Computed values

rev-vdW-DF2 gives Al(CH3)2Cl on the Al/Rh-terminated (110) surface of RhAl at an initial CH3 coverage of 7.9 nm⁻² (A = 1.01 nm²) (remark: this method missed its lab check on clean surfaces; it binds differently on the clean surface) a change in adsorption energy from the clean surface (positive if weaker) of 1.03 eV.
binary-encounter-Bethe (BEB) theory on G0W0 levels//ωB97X-D3(BJ) predicts that gaseous LaHCl2 (name: dichlorohydridolanthanum) (remark: not checked against measurements) has a total electron-impact ionization cross section at 10 eV of 0.0962 Å², a total electron-impact ionization cross section at 12 eV of 0.794 Å², a total electron-impact ionization cross section at 15 eV of 3.35 Å², a total electron-impact ionization cross section at 20 eV of 6.67 Å², a total electron-impact ionization cross section at 30 eV of 10.5 Å² and a total electron-impact ionization cross section at 50 eV of 13.3 Å².
r2SCAN predicts that a B–Na defect pair (B_Mg–Na_Mg) in MgO (Fm-3m) (charge 0, atom: Na with 6 O at 2.15 to 2.24 Å and 1 B at 2.44 Å, part of the defect) has a Bader charge of Na (ground state) of 0.82 e.
HSE06 predicts that a Ga–Sc defect pair (Ga_Si–Sc_Si) in 4H-SiC (4H polytype, charge -1, spin 1/2, on the hexagonal site of Si and the quasi-cubic site of Si, about Cs symmetry, nucleus: C with 4 Si at 1.87 to 1.90 Å, 2.82 Å from the atom with the most spin, mean of 2 alike) has a principal ¹³C hyperfine value (smallest in size) of 7.58 MHz, a principal ¹³C hyperfine value (middle in size) of 7.74 MHz, a principal ¹³C hyperfine value (largest in size) of 26.5 MHz and a core-polarization part of the isotropic ¹³C hyperfine coupling of -6.68 MHz.